Computed values

HSE06 hybrid DFT run on zinc-blende GaP (space group F-43m), vacancy of Ga next to a vacancy of P, charge +1, spin 1/2, about Cs symmetry, nucleus: P with 4 Ga at 2.36 to 2.38 Å, 3.86 Å from the atom with the most spin, mean of 2 alike (remark: the isotropic part lacks core polarization) finished: ³¹P A-tensor principal component of least magnitude = 15.3 MHz, ³¹P A-tensor principal component of second-largest magnitude = 16.3 MHz, largest-magnitude principal value of the ³¹P hyperfine tensor = 69.1 MHz
RPBE ΔSCF on r2SCAN+rVV10 geometries run on bare Mo(110) surface, C atom (bonded to 2 O and C, and to Mo of the surface) of intact adsorbed CF3COOH, coverage 0.89 per nm² (remark: its lab check passed, but had no case like this) finished: carbon 1s electron binding energy below the Fermi level after calibration against a single experimental peak = 286.61 eV
transition-state theory on r2SCAN+rVV10 run on amorphous SiO2 with 4.1 OH per 100 Å² of surface, reaction O-[C5H15N2Si]* + MoO2Cl2 → O-MoOCl2(O[C5H15N2Si])* at a full inhibitor layer of tris(dimethylamino)(methyl)silane (bound by SiMe(NMe2)3 + H* → SiC5H15N2* + C2H7N; 1.4 per nm²), less one molecule per cell,, 1.45 nm² cell, gas at 10 Pa (remark: not checked against measurements; one patch of a glass that a learned potential made; the product can fall back, so it assumes a further step that takes 1 s; the slab has a lower form; with estimated vibrations) finished: common logarithm of the net per-site reaction rate in s⁻¹ at 250 °C, competition from other reactions ignored = -13.3, common logarithm of the net per-site reaction rate in s⁻¹ at 400 °C, competition from other reactions ignored = -12.4, common logarithm of the net per-site reaction rate in s⁻¹ at 550 °C, competition from other reactions ignored = -12.7
HSE06 hybrid DFT run on Si dangling bond (three Si back bonds) near the interface of Al2O3/SiO2/Si(001), 0.5 Å into the Si from interface 1, the upper (001) face of Si against SiO2 (remark: one site in one model; one charge is only metastable; this method failed its lab check) finished: thermodynamic charge-state transition energy (+1/0) from the top of the silicon valence band = -0.16 eV, trap level depth E_c − E_t for the +1/0 transition, relative to E_c of silicon = 1.29 eV, thermodynamic transition level ε(+1/0) relative to the valence band maximum of amorphous SiO2 = 3.65 eV, trap depth below the conduction band of amorphous SiO2, +1/0 transition = 3.82 eV, thermodynamic transition level ε(+1/0) relative to the valence band maximum of amorphous Al2O3 = 3.25 eV, trap depth below the conduction band of amorphous Al2O3, +1/0 transition = 2.18 eV
DFT (PBEsol) run on layered h-Al0.67Sc0.33N (constrained flat) with 6.25 cat.% Mg and charge-compensating nitrogen vacancies (2.08% of N sites), stress-free, one quasi-random Al29Sc16Mg3N47 cell (remark: not checked against measurements) finished: a lattice parameter = 3.460 Å, lattice constant c = 4.270 Å
ωB97X-D3(BJ) run on an intermediate of the gas-phase ligand exchange Cu(acac)2 + AlH(CH3)2 → CuH(acac) + Al(acac)(CH3)2, doublet, with both the old and the new bonds; acac: acetylacetonate finished: Al–O distance (bond formed in the reaction) = 1.84 Å, aluminum-oxygen bond order from Mayer analysis for the bond that the reaction forms = 0.65
r2SCAN meta-GGA run on a-In–Ga–Zn–O with cation ratio In:Ga:Zn = 3:1:1, In atom (bonded to 6 O at 2.12 to 2.35 Å), defect-free, quenched sample 2 (remark: such values missed their lab check, which had only other elements; a learned potential made the glass) finished: C_Q (e²qQ/h) of ¹¹⁵In = 165 MHz, asymmetry η_Q of the quadrupole coupling tensor = 0.77
ωB97M-V//ωB97X-D3(BJ) run on electron-impact fragmentation of (CF3)2CO gas into the cation CF3C(O)CF2⁺ and the atomic anion F⁻, parent molecule: hexafluoroacetone (remark: not checked against measurements) finished: E_th (thermochemical, 0 K) = 10.87 eV
HSE06 on r2SCAN+rVV10 geometries run on Sc in place of Ga paired with Sc in place of Ga at the 180° domain wall on (10-10) in wurtzite GaN, the zigzag inversion boundary IDB*, charge 0, defect at (0.333, 0.667, 0) and (-0.333, 0.333, -0.5) of the non-polar parent's cell, one defect per 99 Å² of wall (remark: not checked against measurements) finished: defect binding energy at the domain wall, where positive values favour binding = 0.219 eV, absolute energy difference between the two domains = 0.000 eV
PBEsol + SOC + Boltzmann transport run on bcc W(110) surface with randomly deposited N at a coverage of 7.9 atoms/nm² after annealing, mean of 2 samples, 114 Å² surface cell (remark: the same calculation in r2SCAN missed its lab check) finished: surface diffuseness 1 − p (0 = fully specular) = 0.630, current-direction-averaged slope of film resistivity versus inverse thickness per surface, thick-film limit = 9.92 μΩ cm nm, (ρ_film − ρ_0)·t/2 for a thick film with two identical surfaces, j ∥ [001] = 11.96 μΩ cm nm, (ρ_film − ρ_0)·t/2 for a thick film with two identical surfaces, j ∥ [1-10] = 7.88 μΩ cm nm
harmonic transition-state theory on optB88-vdW//rev-vdW-DF2 run on reaction Ti(N(CH3)2)2(NH3)Cl* → Ti(N(CH3)2)2Cl* + NH3* on N/Ti-terminated TiN(100) (remark: the same calculation in rev-vdW-DF2 missed its lab check on barriers; no saddle was found on the path) finished: lg(k_fwd/s⁻¹) at 200 °C = 9.2, lg(k_fwd/s⁻¹) at 300 °C = 9.9, lg(k_fwd/s⁻¹) at 400 °C = 10.4, base-10 logarithm of the per-site reverse rate constant in s⁻¹ at 300 °C and unit coverages = 9.3
r2SCAN+rVV10 run on a free-standing (100) film of 6 cation layers cut from polar orthorhombic (Pca21) Hf0.5Zr0.5O2, polar axis c, Hf and Zr in alternate planes, 1×2 cell, bare, doped with 2 Y for Hf and 1 O vacancy per 51 Å² cell, dopants in the middle layers (remark: not checked against measurements; the doped film is only metastable; the k-mesh can miss a band edge) finished: ionisation energy (face with the higher vacuum level before doping) = 7.41 eV, ionisation energy (face with the lower vacuum level before doping) = 7.65 eV, electron affinity (face with the higher vacuum level before doping) = 3.37 eV, electron affinity (face with the lower vacuum level before doping) = 3.62 eV, calculated band gap E_g (counting any surface states) = 4.03 eV